Crystal; Space group; Case; Theory; off-diagonal share of the lattice thermal conductivity at 300 K in an MLIP-based BTE calculation [%]; Four-phonon scattering rate normalized to the total rate for heat-carrying phonons at 300 K (BTE with MLP force constants) [%]; MLIP-BTE mean free path Λ50 at 50% thermal conductivity accumulation at 300 K [nm]
In2Ge3O2; P-421m; temperature: 300; Boltzmann equation in PET-MAD, on a structure that the potential relaxed and DFT didn't; 1; 8; 169.1